Calculated properties

Task: estimate the r2SCAN meta-GGA result for Ca3Zn3Hg (Imm2).
Answer: formation energy per atom -0.32 eV per atom

Task: estimate the MACE-MPA-0 (machine-learned potential) result for Zr6Sn3N2 (C2/m).
Answer: formation energy per atom -0.89 eV per atom

Task: estimate the r²SCAN+D3(BJ) result for ZrTi2SnS8 (P2).
Answer: formation energy per atom -1.34 eV per atom

Task: estimate the BEEF-vdW result for Ni2AgCu2Al5 (C2/m) (remark: doubtful: it includes the strain energy of another functional's geometry).
Answer: formation energy per atom -0.30 eV per atom

Task: estimate the optB88-vdW result for ordered PbPtS0.5Se1.5 (P4mm).
Answer: formation energy per atom -0.29 eV per atom

Task: estimate the r2SCAN meta-GGA result for HfAuF6 (Fm-3m).
Answer: formation energy per atom -2.79 eV per atom

Q: What does SevenNet-0 (machine-learned potential) give for Rb2NaP (P63/mmc)?
A: The formation energy per atom is -0.21 eV per atom.

Task: estimate the DFT-LDA result for Sc2PdZn (Fm-3m) (remark: doubtful: it includes the strain energy of another functional's geometry).
Answer: formation energy per atom -0.64 eV per atom

Task: estimate the HSE06 hybrid DFT result for RbBrI6 (R-3m) (remark: doubtful: it includes the strain energy of another functional's geometry).
Answer: formation energy per atom -0.54 eV per atom

Q: What does r2SCAN meta-GGA give for ordered BiSbSe1.5Te1.5 (Pm)?
A: The formation energy per atom is 0.02 eV per atom.

Task: estimate the DFT (PBEsol) result for GaAl2B2As5 (R3m).
Answer: formation energy per atom -0.05 eV per atom

Task: estimate the PET-OMAD-S (machine-learned potential) result for ordered W0.375Mo0.625 (Imm2).
Answer: formation energy per atom 0.00 eV per atom

Q: What does HSE06 hybrid DFT give for KNa2AsO4 (I-42m)?
A: The formation energy per atom is -1.80 eV per atom.

Q: What does rev-vdW-DF2 give for In5SbTe9 (P31m)?
A: The formation energy per atom is -0.22 eV per atom.

Task: estimate the DFT-LDA result for Co2AgRu4 (Imm2) (remark: doubtful: it includes the strain energy of another functional's geometry).
Answer: formation energy per atom 0.27 eV per atom

Task: estimate the HSE06 hybrid DFT result for Ag2Rh5 (I4/mmm).
Answer: formation energy per atom 0.10 eV per atom

Q: What does mBEEF give for Al7AsSb6 (I-4m2) (remark: doubtful: it includes the strain energy of another functional's geometry)?
A: The formation energy per atom is -0.33 eV per atom.

Q: What does DFT (PBEsol) give for Ti2MoPt (P4/mmm)?
A: The formation energy per atom is -0.62 eV per atom.

Task: estimate the DFT (PBEsol) result for Hf3Co8Cu (R3m).
Answer: formation energy per atom -0.31 eV per atom

Task: estimate the SCAN result for CdSn2Se3 (I4/mmm).
Answer: formation energy per atom -0.43 eV per atom

Task: estimate the r²SCAN-L result for Fe3CoPt4 (C2/m) (remark: doubtful: it includes the strain energy of another functional's geometry).
Answer: formation energy per atom -0.18 eV per atom

Task: estimate the DFT (PBEsol) result for Mn2Fe4PtNi5 (Pmm2).
Answer: formation energy per atom -0.02 eV per atom

Task: estimate the r2SCAN meta-GGA result for Zr6Mo (R-3).
Answer: formation energy per atom 0.05 eV per atom

Task: estimate the LDA+SOC result for U2Zr (P6/mmm).
Answer: formation energy per atom 0.09 eV per atom

Task: estimate the mBEEF result for Sr3PbS4 (P4/mmm).
Answer: formation energy per atom -1.96 eV per atom

Q: What does DFT (PBEsol) give for Ag3RuF7 (Cm)?
A: The formation energy per atom is -1.25 eV per atom.

Task: estimate the PET-OMat-S (machine-learned potential) result for PdAgZnAl (F-43m).
Answer: formation energy per atom -0.40 eV per atom

Task: estimate the DFT-LDA result for Ta2Mo5 (I4/mmm).
Answer: formation energy per atom -0.14 eV per atom

Q: What does MACE-MPA-0 (machine-learned potential) give for Ni3Sn4 (C2/m)?
A: The formation energy per atom is -0.24 eV per atom.
In experiments on it, the formation enthalpy is -168 kJ/mol (298 K).

Q: What does PET-OMAD-S (machine-learned potential) give for As9Se4S2 (P-1)?
A: The formation energy per atom is -0.05 eV per atom.

Q: What does PET-OMat-S (machine-learned potential) give for NbMo2Pt2Ga6 (Cm)?
A: The formation energy per atom is -0.19 eV per atom.

Task: estimate the HSE06 hybrid DFT result for Pd4Au2Ag3 (C2/m).
Answer: formation energy per atom -0.14 eV per atom